At the HSE06 level, MoPt (Pmma) (remark: doubtful: it includes the strain energy of another functional's geometry) shows a ΔH_f of -0.4 eV atom⁻¹.
According to PET-MAD-S 1.6 (machine-learned potential), Sr4SnS5 (R-3m) has a ΔH_f of -2.1 eV atom⁻¹.
According to BEEF-vdW, Cd3ZnS2Te2 (R3m) has a ΔH_f of -0.6 eV atom⁻¹.
According to TPSS, Ca5MgGe2O2 (Imm2) (remark: doubtful: it includes the strain energy of another functional's geometry) has a ΔH_f of -1.5 eV atom⁻¹.
At the LDA level, YAu2Ga2 (I4/mmm) shows a ΔH_f of -0.7 eV atom⁻¹.
According to SG4, TiAuZnSn (Pmmm) has a ΔH_f of -0.4 eV atom⁻¹.
According to LDA, AuGaTeSe (I2_12_12_1) (remark: doubtful: it includes the strain energy of another functional's geometry) has a ΔH_f of -0.2 eV atom⁻¹.
At the PBEsol level, H4MgCdO4 (P1) shows a ΔH_f of -1.4 eV atom⁻¹.